Simulation summary

HSE06 on r²SCAN geometries run on glassy Ga2O3, Ga atom (bonded to 5 O at 1.84 to 1.98 Å), pristine, quenched model 7 (remark: such values missed their lab check; a learned potential made the glass) finished: quadrupole coupling C_Q of ⁷¹Ga = -17.2 MHz
HSE06 on r²SCAN geometries run on In-Ga-Zn oxide (amorphous, 3:1:1 metal atomic ratio), Ga atom (neighbours O at 1.86, 1.96, 1.97 and 2.31 Å; H at 1.55 Å; nearest metal Zn at 2.84 Å; 1.55 Å from the defect) at an O vacancy holding two H (charge 0; as two H on metals; the missing O was bonded to 1 In and 2 Ga; nearest metals Ga at 2.0 Å, Ga at 2.2 Å, In at 2.7 Å, In at 3.4 Å and In at 3.6 Å) (remark: such values missed their lab check; a learned potential made the glass) finished: quadrupole coupling C_Q of ⁷¹Ga = -36.0 MHz, field-gradient asymmetry η = 0.35
r²SCAN run on In-Ga-Zn oxide (amorphous, 1:4:1 metal atomic ratio), Ga atom (bonded to 4 O; 2.62 Å from the defect) at an O vacancy (charge 0; the missing O was bonded to 1 In, 1 Ga and 1 Zn; nearest metals In at 2.3 Å, Zn at 2.3 Å, Ga at 2.6 Å, Ga at 2.6 Å and Zn at 3.2 Å) (remark: such values missed their lab check; a learned potential made the glass; it may ionize in a larger cell; includes a lasting rearrangement of the glass) finished: quadrupole coupling C_Q of ⁷¹Ga = 25.6 MHz, field-gradient asymmetry η = 0.29
LAK on r²SCAN geometries run on amorphous In-Ga oxide (In:Ga = 1:2), Ga atom (bonded to 4 O; 2.89 Å from the defect) at interstitial H (charge -1; as H on metal; nearest metals Ga at 1.6 Å, Ga at 2.0 Å, Ga at 2.9 Å, Ga at 3.0 Å and In at 3.1 Å) (remark: such values missed their lab check; a learned potential made the glass; usually not the lowest form at this charge) finished: quadrupole coupling C_Q of ⁷¹Ga = 13.9 MHz